We ran r2SCAN-D4//rev-vdW-DF2 on solid Cr(C8H11)2 (C8H11 has SMILES CC1(C)C=C[CH-]C=C1) (molecular crystal, space group P212121, 4 formula units per primitive cell) (remark: the same calculation in rev-vdW-DF2 missed its lab check on differences between like compounds) and found that its static sublimation energy (no vibrations) is 82.9 kJ/mol, its sublimation enthalpy at 298 K (estimated as the static energy minus 2RT) is 78.0 kJ/mol and its D4 dispersion part of the static sublimation energy is 60.3 kJ/mol.

We ran r2SCAN with a full core hole on an O atom (neighbours Ga at 1.87 Å (which has 3 O), Ga at 1.88 Å (5 O), Ga at 1.98 Å (5 O); 3.06 Å from the defect) at an O vacancy (charge 0; the missing O was bonded to 3 Ga; nearest metals Ga at 1.4 Å, Ga at 1.6 Å, Ga at 2.0 Å, Zn at 3.4 Å and Ga at 3.5 Å) in a-GaZnO (Ga:Zn = 2:1) (remark: such values missed their lab check; a learned potential made the glass) and found that its shift of the onset of the O K-edge absorption (relative to the same atom without the defect) is -1.02 eV and its shift of the centroid of the O K-edge absorption (relative to the same atom without the defect) is 0.12 eV.